Calculated properties

At the HSE06, intrinsic part, bands filled at 300 K level, Sc₃AsTe₃ [P2₁/m, monoclinic] shows a spin Hall conductivity σ_SH from the HSE06 hybrid functional of 73 ħ/e S/cm and a SHC for spin along the spin-current direction (HSE06) of 50 ħ/e S/cm.

According to HSE06, intrinsic part, bands filled at 300 K, AuSi (gold silicide) [Imma, orthorhombic] has a spin Hall conductivity σ_SH from the HSE06 hybrid functional of -7 ħ/e S/cm and a SHC for spin along the spin-current direction (HSE06) of 345 ħ/e S/cm.

According to HSE06, intrinsic part, bands filled at 300 K, Hf₂Bi intermetallic [C2/m, monoclinic] has a spin Hall conductivity σ_SH from the HSE06 hybrid functional of -387 ħ/e S/cm and a SHC for spin along the spin-current direction (HSE06) of 363 ħ/e S/cm.

According to HSE06, intrinsic part, bands filled at 300 K, PdTe5 [P2/m] has a spin Hall conductivity σ_SH from the HSE06 hybrid functional of 50 ħ/e S/cm and a SHC for spin along the spin-current direction (HSE06) of 105 ħ/e S/cm.